We ran DFT-HSE06 on a Hf atom (bonded to 6 O at 2.01 to 2.31 Å and 2 F at 2.24 to 2.52 Å; bonded to the added F; 0.2 Å into the amorphous HfO2 from the interface) at an O vacancy with added 2 F (charge 0; 1.4 Å into the amorphous HfO2 from the interface) in a stack of amorphous HfO2 on amorphous InGa3Zn2O8 (remark: one small model of the interface; includes a wider rearrangement of the stack) and found that its hafnium partial atomic charge (IAO scheme, ground state) is 1.54 e.
When Zn_Cd in CdTe (charge 0, atom: Te with 1 Zn at 2.68 Å and 3 Cd at 2.85 Å, 2.7 Å from the defect) is calculated with PBEsol ΔSCF on r2SCAN geometries (remark: such values missed their lab check, which had only other elements), the ΔEB(Te 3d) relative to the perfect crystal is 0.05 eV.
When layered hexagonal AlN with Zr donors on 6.25% of the cation sublattice and compensating metal-site vacancies on 2.08% of it, flat layers imposed (in-plane lattice fixed to that of wurtzite (0001) at -3% biaxial strain, one Al₄₄Zr₃N₄₈ special quasirandom structure) is calculated with r2SCAN+rVV10, the mean net Bader charge of Al is 2.52 e, the mean net Bader charge of Zr is 2.30 e and the mean net Bader charge of N is -2.46 e.
We ran DFT-r2SCAN on a Zn atom (bonded to 4 O; 3.60 Å from the defect) at an O vacancy holding one H (charge +1; as H on metal; the missing O was bonded to 1 Ga and 2 Zn; nearest metals Ga at 1.8 Å, Zn at 1.9 Å, Zn at 2.4 Å, Zn at 3.3 Å and Zn at 3.6 Å) in gallium zinc oxide (amorphous, 1 Ga per 5 Zn) (remark: not checked against measurements; a learned potential made the glass; without the cell's charged background, about 0.2 eV higher per unit of positive charge; with the core hole its sign may differ) and found that its initial-state Zn 1s core-level shift (CLS) from the mean Zn binding energy in the defect-free film is 0.47 eV and its Zn 1s binding energy shift without final-state effects, relative to the same atom in the absence of the defect is 0.14 eV.
When Si–N bond cleavage by F⁻ in the silicon nitride cluster model Si(OH)₃-NH₂ in aqueous solution (with 6 extra explicit water molecules and 1 M etchant, via an associative route) is calculated with ωB97M-V/SMD//B3LYP-D4 (remark: this method missed its lab check), the Gibbs energy change ΔG for forming the prereaction complex from the separated reactants at 25 °C is 13.8 kJ/mol, the ΔG of TS1 for Si-F bond formation at 25 °C with respect to the separate reactants is 37.0 kJ/mol, the Gibbs free energy change for forming the intermediate adduct from the separated reactants at 25 °C is 2.8 kJ/mol, the Gibbs free energy of TS2 (Si–N bond cleavage) relative to the separated reactants at 25 °C is 5.8 kJ/mol and the ΔGPC relative to isolated reactants (T = 25 °C) is -30.2 kJ/mol.
When the reaction Ni(tmeda)Cl2* → Ni(CH3N(CH3)CH2CHN(CH3)CH3)Cl2* + H* on Al-terminated NiAl(100) (tmeda: tetramethylethylenediamine) is calculated with harmonic transition-state theory on r2SCAN+rVV10//rev-vdW-DF2 (remark: the same calculation in rev-vdW-DF2 missed its lab check on barriers; may be bound too weakly, as this method favours another spin; the barrier may be far too high, as the path may not begin at the reactant's lowest pose; it probably has a faster way to split), the log10 of the forward rate constant in s⁻¹ at 200 °C is -1.1, the log10 of the forward rate constant in s⁻¹ at 300 °C is 1.7, the log10 of the forward rate constant in s⁻¹ at 400 °C is 3.7, the log₁₀(k_−1/s⁻¹), reverse step, per site with θ = 1 for each reacting adsorbate, T = 300 °C is -2.6 and the base-10 logarithm of the reactive sticking coefficient at 300 °C is 0.0.
When the Ge-Ge bond-breaking attack of NH₂O⁻(aq) on the Ge(OH)₃-GeH₃ cluster model of germanium (with 3 extra explicit water molecules and 1 M etchant, via an associative route) is calculated with r2SCAN-D4/SMD//B3LYP-D4 (remark: this method missed its lab check), the ΔGPC relative to isolated reactants (T = 25 °C) is -20.4 kJ/mol.
When an isolated slab with 6 metal-atom layers built from bulk ferroelectric Pca21 HfO₂ in the (100) orientation (polarization axis c, 1×2 in-plane supercell, no surface passivation, 2 Hf replaced by Lu plus 1 O vacancy per 51 Å², substitution one cation layer below the outermost) is calculated with one-shot HSE06 on r2SCAN+rVV10 orbitals and geometries (remark: not checked against measurements), the Lu substitution energy, bixbyite-structure Lu₂O₃ consumed and monoclinic HfO₂ produced is 0.471 eV per Lu.
When the gas-phase ligand exchange PtH(CH3)2Cp + SiH4 → PtH2(CH3)Cp + SiH3CH3 is calculated with PBE0-D3(BJ)//ωB97X-D3(BJ) (remark: not checked against measurements), the enthalpic barrier at 298 K from infinitely separated reactants along the singlet reaction path is 166.7 kJ/mol.
When the recoil ejection of O from the surface of m-HfO₂(1̄11) fluorinated to 18.3 F atoms/nm² (O bonded to 4 Hf atoms of the slab and 2.94 Å lower than the highest atom, initial velocity along the outward normal, 1.31 nm² supercell, T = 0 K) is calculated with r2SCAN molecular dynamics (remark: not checked against measurements), the estimated final outward KE of ejected O following a recoil of 18.95 eV is 0.12 eV, the estimated final outward KE of ejected O following a recoil of 19.77 eV is 1.76 eV and the estimated final outward KE of ejected O following a recoil of 21.52 eV is 6.04 eV.
We ran HSE06 on r2SCAN geometries on As substituting for N at a mixed (a+c) threading dislocation in AlN [P6₃mc, no. 186] (1/3⟨11-23⟩ dislocation on (11̄00), line parallel to [0001], energetically preferred core among those found, defect–defect distance along the line 10.0 Å) (remark: not checked against measurements) and found that its (+2/+1) transition level above the bulk valence band maximum for the defect in bulk material is 0.50 eV and its (+1/0) transition level above the bulk valence band maximum for the defect in bulk material is 1.20 eV.
We ran CCSD(T) with measured sublimation enthalpies on the reaction Cu(hfac)(vtms)(g) + 3/2 (CH3)3CNH2(g) → Cu(s) + 1/2 Hhfac(g) + vtms(g) + 3/2 CH3C(CH2)CH3(g) + 3/2 HCN(g) + CO(g) + 3 HF(g) (Hhfac: hexafluoroacetylacetone (enol), hfac: hexafluoroacetylacetonate, vtms: vinyltrimethylsilane, SiC5H12) and found that its ΔrH(298 K) is 2.69 eV.
When interstitial H near the interface of SiO2 on relaxed Si0.25Ge0.75(001) (interface 2, 1.0 Å into a-SiO₂, charge +1: bonded to 1 Ge + 1 Si, charge -1: bonded to 1 Si) is calculated with DFT-HSE06 (remark: one site in one model; this method missed its lab check), the isotropic 73Ge hyperfine splitting constant of the atom bearing the most spin density, in the 0 charge state is -121.0 MHz.
When the (CH₃)₂NNH₂* → CH₃N(CH₂)NH₂* + H* step on ruthenium(0001) carrying 3.1 preadsorbed N,N'-dimethylacetamidinate (Me-amd) ligands per nm² (1.59 nm² cell, Me-amd: N,N'-dimethylacetamidinate) is calculated with rev-vdW-DF2 (remark: this method missed its lab check on clean surfaces' barriers; the clean surface's cell may differ in width), the ΔΔE_TS (covered − clean, each vs. gas phase) is 1.47 eV.
When an In atom (bonded to 5 O; 3.89 Å from the defect) at an O vacancy (charge 0; the missing O was bonded to 1 In, 1 Ga and 2 Zn; nearest metals In at 1.5 Å, Zn at 1.8 Å, Ga at 2.0 Å, Zn at 2.5 Å and Ga at 3.6 Å) in amorphous indium gallium zinc oxide with an atomic ratio of In:Ga:Zn = 1:3:2 is calculated with LAK on r2SCAN geometries (remark: such values missed their lab check, which had only other elements; a learned potential made the glass), the indium-115 quadrupolar coupling C_Q is 220 MHz.
When the reaction La-O-H* + SiH(NMe2)3 → La-O-SiH(NMe2)2* + HNMe2 (next cycle's ligand exchange; following O-H* + LaCp3 → O-La(C5H5)2* + CpH and then O-La(C5H5)2* + H2O → O-La(C5H5)(OH)* + CpH and then O-La(C5H5)(OH)* + H2O → O-La(OH)2* + CpH; the grafted La is bonded to two O and two OH of the surface) on α-cristobalite SiO2(101) with 4.9 single silanols per nm² (1.63 nm² cell) is calculated with r2SCAN+rVV10 (remark: not checked against measurements; the by-product is still bonded; the reference surface relaxed to a lower form; the starting fragment isn't quite the equation's), the ΔE (separated reactants → adsorbed products, before desorption) is -1.60 eV and the desorption energy E_des of the gaseous product is 0.67 eV.
We ran DFT-PBEsol on the band of the torsion of CH3 bonded to N (mixed with the skeletal bend at Ir bonded to 9 Ir and N; skeletal bend at N bonded to two C and two Ir; one mode per cell) at the reacting site after the step SiMe3* → SiMe2* + Me* (earlier: SiMe3(NMe2) dissociates at its bond to NMe2) on clean (111) surface of iridium (in-plane cell area of 1.0 nm²) (remark: not checked against measurements; the product may have lower forms) and found that its absolute IR intensity A per cell (E-field perpendicular to the surface) is 1.1 km/mol.
We ran HISS on Mn_Si in β-SiC (N↑ − N↓ equivalent to 2 μB at q = +1 and 3 μB at q = 0) (remark: such values missed their lab check) and found that its structural relaxation energy of the q = +1 state from the atomic positions of the q = 0 state is 0.32 eV, its HR factor, q = +1, starting at the q = 0 geometry is 4.6, its 1D effective phonon energy ħΩ, charge +1, +1/0 CCD is 60 meV, its structural relaxation energy of the q = 0 state from the atomic positions of the q = +1 state is 0.35 eV, its HR factor, q = 0, starting at the q = +1 geometry is 4.8 and its 1D effective phonon energy ħΩ, charge 0, +1/0 CCD is 66 meV.
We ran r2SCAN-D4//ωB97X-D3(BJ) on the gas-phase abstraction by NH₂ from Cu(iPr-amd), giving Cu(CH₃CH(CH₂)NC(CH₃)NCH(CH₃)CH₃) and NH₃ (iPr-amd: N,N'-diisopropylacetamidinate) (remark: the same calculation in ωB97M-V missed its lab check on activation energies; the saddle lies below the separated products) and found that its activation enthalpy ΔH‡ at 298 K for the doublet pathway from isolated reactants is -123.9 kJ/mol.
When InP (F-43m) at 6.25% Sc occupancy of the In site (1.2×10²¹ Sc atoms per cm³) (non-SOC calculation, ordered array of charge-neutral dopants, undoped r2SCAN+rVV10 cell parameters) is calculated with DFT-r2SCAN (remark: not checked against measurements), the ΔEV on doping (host-core aligned) is -0.139 eV, the Bloch spectral weight of the VB edge is 90 %, the Sc contribution to the valence band maximum is 5.1 %, the energy shift of the bottom of the conduction band on doping, with the cores of the host atoms lined up is 0.152 eV, the Bloch character retained by the conduction band edge is 94 % and the Sc contribution to the conduction band minimum is 0.6 %.
We ran PBE0-D3(BJ)//ωB97X-D3(BJ) on the encounter complex in the gas-phase protolytic reaction of SiH₂FN(CH₃)₂ with HF yielding SiHF₂N(CH₃)₂ and H₂ (spin-zero state) (remark: not checked against measurements) and found that its enthalpy change from the free reactants at 298 K is -33.1 kJ/mol.
We ran PBEsol ΔSCF on r2SCAN+rVV10 geometries on an N atom (bonded to H and 2 C) of intact adsorbed pyrrole on bare Ge(100) p(2×2) surface with tilted dimers (areal coverage of 0.78 per square nanometer) (remark: less sure, as electrons probably drifted into a level that the hole pulls down) and found that its EB(N 1s) (adsorbate-free surface E_vac = 0, calibrated to one experimental line) is 405.38 eV.
We ran r2SCAN molecular dynamics on the recoil ejection of Ga from the surface of GaN(0001) with 75% of a monolayer of Cl, counted per top Ga atom (kick along the outward normal to the Ga atom, which has 3 Ga-N and 2 Ga-Cl bonds to the surface and lies 2.12 Å below the highest atom, 1.05 nm² cell at 0 K, one trajectory after a recoil of 7.093 eV, the departing fragment being the kicked atoms with any ligands that hung on them, less any that have broken away) (remark: may be off, as the trajectory didn't conserve energy well) and found that its departing fragment's kinetic energy normal to the surface at 219.34 fs is 0.37 eV, its departing fragment's kinetic energy normal to the surface at 373.72 fs is 0.15 eV, its departing fragment's kinetic energy normal to the surface at 424.24 fs is 0.32 eV and its departing fragment's kinetic energy normal to the surface at 488.8 fs is 0.27 eV.
When a bilayer of α-In2Se3-type Al2Te3 (fourfold side down) on α-In2Se3-type Al2Te3 (fourfold side up) in AcBbA BaAcB stacking (sites labeled bottom to top, uppercase for anions and lowercase for cations) is calculated with HSE06 on r2SCAN+rVV10 geometries (remark: not checked against measurements), the theoretical band gap is 1.34 eV.
When an O atom (bonded to 1 In and 3 Zn; 3.83 Å from the defect) at an O vacancy holding one H (charge +1; as H on metal; the missing O was bonded to 4 Zn; nearest metals Zn at 1.8 Å, Zn at 1.8 Å, Zn at 2.0 Å, Zn at 2.4 Å and Zn at 3.1 Å) in indium zinc oxide (amorphous, 1 In per 2 Zn) is calculated with HSE06 on r2SCAN geometries (remark: such values missed their lab check; a learned potential made the glass), the oxygen-17 quadrupolar coupling C_Q is -2.01 MHz.
When gaseous La(SiMe3)Cl2⁻ (doublet, rearranged, anion of: dichloro(trimethylsilyl)lanthanum) is calculated with ωB97X-D3(BJ), the net atomic charge of lanthanum in the Hirshfeld scheme is 0.23 e, the Hirshfeld charge per Cl atom is -0.41 e, the Hirshfeld spin on La is 0.93 and the Hirshfeld spin population on each Cl atom is 0.01.
We ran ωB97X-D3(BJ) on the gas-phase protolysis SiH2I2 + H2O2 → SiHI2OOH + H2 and found that its entropy of activation at 298 K and 1 bar (singlet pathway, from separated reactants) is -160.6 J/(mol K) and its zero-point energy correction to the activation enthalpy from separated reactants (singlet pathway) is -6.9 kJ/mol.
When CHCNH on Co/Si-terminated CoSi₂(110) is calculated with rev-vdW-DF2, the total net Bader charge summed over the adsorbate atoms is -1.31 e, the Δφ on adsorption at 1.21 nm² per adsorbate is -0.53 eV and the highest harmonic wavenumber of the adsorbate is 3348 cm-1.
We ran DFT-r2SCAN on an In atom (neighbours O at 2.09, 2.15, 2.21 and 2.32 Å; nearest metal Zn at 2.86 Å; 1.78 Å from the defect) with the most spin in its sphere at an O vacancy with one H 3.4 Å away (charge 0; as H on metal; the missing O was bonded to 1 In, 2 Ga and 1 Zn; the metals nearest to the vacant site are In at 1.8 Å, Zn at 2.0 Å, Ga at 2.5 Å, Ga at 3.2 Å and Ga at 3.3 Å) in amorphous indium gallium zinc oxide with an atomic ratio of In:Ga:Zn = 1:2:1 (remark: a learned potential made the glass; this form is never the stable one in HSE06) and found that its local s spin magnetization inside the PAW sphere is 0.161 electrons, its spin-up minus spin-down p occupancy of the atom's PAW sphere is 0.106 electrons and its d-projected spin population within the atomic PAW sphere is 0.001 electrons.
We ran DFT-r2SCAN on Re_Al in YAG (Al₅Y₃O₁₂) (lattice site of multiplicity 16 and Wyckoff letter a, bonded to 6 O, bond lengths averaging 1.92 Å) (remark: the spin is unsure) and found that its unpaired-spin count for q = +4 is 0.0, its unpaired-spin count for q = +3 is 1, its unpaired-spin count for q = +2 is 2, its unpaired-spin count for q = +1 is 3, its unpaired-spin count for q = 0 is 2 and its unpaired-spin count for q = -1 is 1.
When C_Al-Zr_Al in corundum (Al₂O₃) (minimum-energy configuration at every charge state) is calculated with DD-r2SCAN (remark: not checked against measurements), the relaxation volume for q = +2, EF at the VBM is 13.4 Å3, the relaxation volume ΔV_rel of the +2 charge state, Fermi energy at the conduction band edge is 29.5 Å3, the strain derivative of the defect formation energy, dE_f/dε, for biaxial tension in the (001) plane, q = +2, EF at the VBM is -122 meV/% and the strain derivative of the defect formation energy under uniaxial tension along [100], charge state +2, Fermi level at the VBM is -43 meV/%.
When the hafnium silicate model compound SiF₃-OHf(OH)₃ undergoing Si–O cleavage by OH⁻ in aqueous medium (with 3 extra explicit water molecules and 1 M etchant, via an associative route) is calculated with ωB97M-V/SMD//B3LYP-D4 (remark: this method missed its lab check; includes the metal's uptake of water; the metal may hold too few waters; forms with a further bridge, which can be much lower, were left out), the electronic energy of the pre-reaction complex with respect to the separated reactants is -175.4 kJ/mol, the ΔEel(separated reactants → TS1, Si–O formation + H transfer) is -160.3 kJ/mol, the electronic energy of adduct IM1 with respect to the separated reactants is -198.7 kJ/mol, the electronic energy of TS2 (2 H transfers) relative to the separated reactants is -147.0 kJ/mol, the electronic energy of the second intermediate (adduct) relative to the isolated reactants is -182.9 kJ/mol and the electronic energy of the third transition state relative to the separated reactants, Si-O forms and H transfer is -156.0 kJ/mol.